At the optB88-vdW//rev-vdW-DF2 level, the reaction AlH(CH3)2* → AlH(CH3)* + CH3* on Al-terminated RuAl(100) precovered with 2.5 Me-amd per nm² (1.61 nm² cell, Me-amd: N,N'-dimethylacetamidinate) (remark: the same calculation in rev-vdW-DF2 missed its lab check on clean surfaces' barriers; the clean surface's cell may differ in width) shows a change in transition-state energy from the clean surface, with both energies relative to the gas of 0.48 eV.

At the RPBE//rev-vdW-DF2 level, the reaction Co(acac)3* → Co(acac)2* + acac* on Si-terminated CoSi2(111) precovered with 4.0 Si per nm² (1.49 nm² cell, acac: acetylacetonate) (remark: DFT didn't follow the whole path; it binds differently on the clean surface; the clean surface's cell may differ in width; the clean surface's value is doubtful) shows a change in transition-state energy from the clean surface, with both energies relative to the gas of -0.93 eV.

According to r2SCAN+rVV10//rev-vdW-DF2, the reaction AlH3(N(CH3)3)* → AlH3* + N(CH3)3* on Ru(0001) precovered with 2.5 acac per nm² (1.59 nm² cell, acac: acetylacetonate) (remark: the same calculation in rev-vdW-DF2 missed its lab check on clean surfaces' barriers; the barrier may be too high, as the path starts above the reactants' lowest state; only an estimate, as no saddle converged; the clean surface's cell may differ in width) has a change in transition-state energy from the clean surface, with both energies relative to the gas of 1.88 eV.

According to optB88-vdW//rev-vdW-DF2, the reaction Ir(cod)(Cp)* → Ir(Cp)* + cod* on Ir(211) precovered with 7.7 O per nm² (1.82 nm² cell, cod: 1,5-cyclooctadiene) (remark: the same calculation in rev-vdW-DF2 missed its lab check on clean surfaces' barriers; the clean surface was searched harder than the layer; it binds differently on the clean surface; the clean surface's value is doubtful) has a change in transition-state energy from the clean surface, with both energies relative to the gas of -1.39 eV.

At the rev-vdW-DF2 level, the reaction Ni(CH2CHCH2)2* → Ni(CH2CHCH2)* + CH2CHCH2* on Ni-terminated δ-Ni2Si(100) (axes b < a < c) precovered with 7.6 H per nm² (1.05 nm² cell) (remark: this method missed its lab check on clean surfaces' barriers; it binds differently on the clean surface) shows a change in transition-state energy from the clean surface, with both energies relative to the gas of 0.37 eV.

At the RPBE//rev-vdW-DF2 level, RhCl3* → RhCl2* + Cl* on Al/Rh-terminated RhAl(110) with 7.9 preadsorbed CH3 per nm² (lateral cell area: 1.01 nm²) shows a change in transition-state energy from the clean surface, with both energies relative to the gas of 3.92 eV.

According to r2SCAN+rVV10//rev-vdW-DF2, the dissociation of adsorbed HCOOH into adsorbed CHOH and O on F-precovered Rh(111) (9.9 F atoms per nm²) (lateral cell area: 1.01 nm²) (remark: the same calculation in rev-vdW-DF2 missed its lab check on clean surfaces' barriers; the barrier may be too high, as the path starts above the reactants' lowest state; only an estimate, as no saddle converged; the slab's lower magnetic state isn't used; the clean surface's value is doubtful) has a change in transition-state energy from the clean surface, with both energies relative to the gas of 0.82 eV.

According to RPBE//rev-vdW-DF2, SiHCl3* → SiCl3* + H* over Si-terminated NbSi2(10-12) in the presence of 3.9 CH3O per nm² (lateral cell area: 1.53 nm²) (remark: the saddle is mainly another motion than the bond's breaking; the clean surface's value is doubtful) has a change in transition-state energy from the clean surface, with both energies relative to the gas of 0.18 eV.

According to rev-vdW-DF2, the reaction (CH3)3CNH2* → (CH3)3CNH* + H* on Mo(110) precovered with 1.1 PhMe per nm² (1.75 nm² cell) (remark: this method missed its lab check on clean surfaces' barriers; the clean surface's cell may differ in width) has a change in transition-state energy from the clean surface, with both energies relative to the gas of 0.10 eV.

At the r2SCAN+rVV10//rev-vdW-DF2 level, the reaction Ti(CH3NCH2)(N(CH3)2)* → Ti(N(CH3)2)* + CH3NCH2* on Al-terminated Al3Ti(110) precovered with 8.6 C per nm² (lateral cell area: 1.4 nm²) (remark: the same calculation in rev-vdW-DF2 missed its lab check on clean surfaces' barriers; the layer has a lower arrangement that the search missed; the barrier may be too high, as the path starts above the reactants' lowest state; the surface itself rearranges; may include a further rebuilding of the surface) shows a change in transition-state energy from the clean surface, with both energies relative to the gas of -1.50 eV.

According to r2SCAN+rVV10//rev-vdW-DF2, Si3H8* dissociation into SiH3SiH2SiH2* and H* on Si-terminated Mo3Si(110) with 7.4 preadsorbed Br atoms per nm² (lateral cell area: 1.35 nm²) (remark: the same calculation in rev-vdW-DF2 missed its lab check on clean surfaces' barriers; the layer rearranges into a higher form than its reference, and a lower one may exist; only an estimate, as no saddle converged; it binds differently on the clean surface) has a change in transition-state energy from the clean surface, with both energies relative to the gas of 2.76 eV.

At the optB88-vdW//rev-vdW-DF2 level, the reaction Si2H6* → 2 SiH3* on Ni/Si-terminated NiSi(111) precovered with 1.3 iPr-amd per nm² (1.54 nm² cell, iPr-amd: N,N'-diisopropylacetamidinate) (remark: the same calculation in rev-vdW-DF2 missed its lab check on clean surfaces' barriers; it binds differently on the clean surface; the clean surface's cell may differ in width) shows a change in transition-state energy from the clean surface, with both energies relative to the gas of -0.01 eV.